We ran GGA-PBE on rhombohedral ordered Ga0.5Al0.5N (R3m) and found that its V/N is 11.2 A^3/atom.

We ran PET-MAD-S 1.6+D3(BJ) (machine-learned potential) on hexagonal ordered AlSe0.75S0.25 (P-6m2) and found that its enthalpy of formation is -0.86 eV atom⁻¹.

We ran GW (G0W0@PBE) on tetragonal Al4P2AsSb (P-42m) (-3.6% uniaxial deformation along [110]) and found that its calculated minimum direct band gap is 0.799 eV.

When monoclinic SnHfO4 (P2_1/c) is calculated with GGA-PBE, the enthalpy of formation is -2.49 eV atom⁻¹.